Simulation summary

WVSi<sub>2</sub> (space group P4/nmm, tetragonal) by DFT-r2SCAN -> average volume per atom 13.5 Å³ per atom
HfSr<sub>3</sub>O<sub>5</sub> (space group P-4n2, tetragonal) by DFT-r2SCAN -> average volume per atom 15.9 Å³ per atom
MnFeSnSe3 (space group Pm) by r2SCAN+rVV10 -> average volume per atom 23.0 Å³ per atom
TaAs<sub>2</sub> (tantalum diarsenide) (space group Immm, orthorhombic) by DFT-r2SCAN -> average volume per atom 18.3 Å³ per atom